When FeNaS2 (I-42d) is calculated with r²SCAN, the calculated density is 2.59 g/cc, the formation energy ΔEcp relative to the most competing phases is -1 meV per atom and the atomisation energy per atom is 3.82 eV atom⁻¹.